DFT results

Q: What does r²SCAN give for a Ga atom (bonded to 4 O; 3.76 Å from the defect) at an O vacancy holding one H (charge +1; as H on metal; the missing O was bonded to 2 In and 1 Zn; nearest metals In at 2.1 Å, In at 2.1 Å, Zn at 2.7 Å, Zn at 3.6 Å and Zn at 3.6 Å) in amorphous InGaZnO4 of low density (5.53 g/cm³) (remark: such values missed their lab check; a learned potential made the glass)?
A: The ⁷¹Ga QCC (C_Q) is 19.4 MHz and the asymmetry parameter of the nuclear quadrupole interaction is 0.47.